{"formula": "monoclinic AlSCl", "sg": "P21/m", "case": "V_Cl^0, 48-atom cell, chemical potentials of the pure elements", "xc": "r2SCAN+D3(BJ)-ATM", "defect formation enthalpy ΔHf [eV]": 3.82}
{"formula": "tetragonal ordered GaP0.5As0.5", "sg": "P-4m2", "case": "V_As^0, 32-atom cell, chemical potentials of the pure elements", "xc": "PET-OMat-S (machine-learned potential)", "defect formation enthalpy ΔHf [eV]": 2.90}
{"formula": "rhombohedral SnGe3SeTe3", "sg": "R3m", "case": "V_Ge^0 (site 2 of 3), 32-atom cell, chemical potentials of the pure elements", "xc": "HSE06 hybrid DFT", "remark": "doubtful: it includes the strain energy of another functional's geometry", "defect formation enthalpy ΔHf [eV]": 0.15}
{"formula": "triclinic ZnAg11Ca", "sg": "P-1", "case": "V_Ag^0 (next to 9 Ag, 2 Ca and 1 Zn), 26-atom cell, chemical potentials of the pure elements", "xc": "PET-OMAD-S (machine-learned potential)", "defect formation enthalpy ΔHf [eV]": 0.93}